crystal & space group & system & functional & remark & result \\
\hline
H-covered Ge(001)-2×1 & - & reaction SiH3CH3(g) + H* → SiH2CH3* + H2(g) (exchange with a surface group; the two bonds swap partners) at a surface Ge atom, 2.56 nm² surface cell & r2SCAN+rVV10 & - & ZPE contribution to the surface reaction barrier E$_a$, referenced to the adsorbed reactant -0.06 eV; difference in zero-point energy between the transition state and the separated reactants -0.03 eV; ZPE correction to the adsorption energy of the unreacted adsorbed state 0.03 eV; ΔE$_{ZPE}$ of the overall reaction, from separated reactants to separated products -0.11 eV \\
wurtzite-structure ZnO with 41.7% of its cation sites occupied by Ca & - & fully relaxed, one Zn$_{28}$Ca$_{20}$O$_{48}$ SQS, uniform switching through the layered hexagonal (P6_3/mmc) structure & HSE06 on r2SCAN+rVV10 geometries & - & computed bandgap (at the transition state) 3.3 eV \\
MoOI(ads) on Mo$_5$Si$_3$(110) with Si termination & - & - & rev-vdW-DF2 & - & nearest surface Si distance from adsorbate Mo 2.34 Å; shortest bond from adsorbate Mo to surface Mo 2.84 Å; nearest surface Mo distance from adsorbate I 2.81 Å; nearest surface Mo distance from adsorbate O 2.03 Å; internal Mo-I bond length of the adsorbate 2.85 Å; internal Mo-O bond length of the adsorbate 2.14 Å \\
pristine TiN(100) & - & C atom (bonded to 3 H and C; one of 2 alike) of intact adsorbed acetylacetone (enol), at a coverage of 0.86/nm² & r2SCAN ΔSCF on r2SCAN+rVV10 geometries & not checked against measurements; the hole is probably overscreened in this small cell & core-level C 1s binding-energy shift (relative to C bonded to 3 H and C in gaseous Hacac, a mean over 2 such atoms, after adding the adsorbate-free surface's work function) -3.00 eV; final-state (screening) part of the C 1s shift (relative to C bonded to 3 H and C in gaseous Hacac, a mean over 2 such atoms, after adding the adsorbate-free surface's work function) -2.00 eV \\
HfC & Fm$\bar{3}$m & vacancy-mediated migration of Fe, substituting for Hf, as a complex with a vacant Hf site & RPBE on r2SCAN geometries & not checked against measurements & binding energy of the solute–vacancy pair (positive values mean binding) 1.26 eV \\
low-density amorphous InGaZnO$_4$ (5.24 g/cm³) & - & O atom (bonded to 1 In and 2 Ga; 3.86 Å from the defect) at an O vacancy with one H 2.8 Å away (charge -1; as H on metal; the missing O was bonded to 2 Ga and 2 Zn; the metals nearest to the vacant site are Ga at 1.5 Å, Ga at 1.6 Å, Zn at 2.5 Å, Zn at 2.8 Å and Ga at 3.6 Å) & HSE06 on r2SCAN geometries & such values missed their lab check; a learned potential made the glass; metals trap two of the electrons, and in HSE06 such forms are almost never as stable as charge +1 & electric quadrupole coupling constant C_Q of the O-17 nucleus 5.08 MHz \\
fourth intermediate in the aqueous cleavage of the Si-N bond of Si(NH2)F2-N(SiH3)2 (a cluster model of silicon nitride) by H2F3⁻ & - & 3 further explicit waters, etchant at 1 mol/L, associative path; at this point: adduct & B3LYP-D4/C-PCM & - & d(Si–N) for the bond to the leaving group 1.992 Å \\
B diffusion along the Σ5 (001) twist grain boundary in bcc W & - & - & PBEsol & the same calculation in r2SCAN missed its lab check & interstitial B migration energy along [310] 2.11 eV; interstitial B migration energy along [$\bar{1}$30] 2.10 eV \\
AlIr & Pm$\bar{3}$m & vacancy-mediated migration of Ru, substituting for Ir, as a complex with a vacant Ir site & PBEsol on r2SCAN geometries & not checked against measurements & binding energy of the solute–vacancy pair (positive values mean binding) -0.07 eV \\
baddeleyite-type HfO$_2$ & - & F$_{O}$-Sn$_{Hf}$ associate, charge 0, spin 1/2, on the O site with 3 Hf at a mean 2.08 Å, about C1 symmetry, nucleus: Sn with 5 O at 2.05 to 2.32 Å and 1 F at 2.34 Å, part of the defect and with the most spin & HSE06 & this charge is never the stable one & local spin population from Voronoi analysis 0.421 electrons; spin-up minus spin-down s occupation in the atom's PAW sphere 0.525 electrons; p-orbital spin population in the atom's PAW sphere 0.052 electrons; d contribution to the site's PAW-sphere spin magnetisation -0.001 electrons; f-orbital spin population in the atom's PAW sphere 0.002 electrons \\
MoN & Pnma & vacancy-mediated migration of K, on the Mo site, paired with a V_Mo, axes b < c < a, rich limits from the pure elements or spontaneous vacancy formation, competing phases ignored & r2SCAN & this method missed its lab check; the perfect host can distort, which makes this less sure; a structure wasn't relaxed in its final electronic state; diffusion in real samples may be far faster & activation energy of diffusion with equilibrium vacancies, Mo-rich 2.97 eV; activation energy of diffusion with equilibrium vacancies, N-rich 1.95 eV \\
HfZrO4 & Pc & S on O's site, on the O site with 2 Hf + 1 Zr neighbours at a mean 2.11 Å, net spin 0 μB at charge +4 and 1 μB at charge +3, in a metastable form at charge +4 & HISS & it has rearranged away from the named sites; one charge is never the lowest (negative U) & configuration coordinate displacement ΔQ for the +4/+3 transition 3.72 amu^½ Å; largest single-atom relaxation between charge states +4 and +3 0.26 Å \\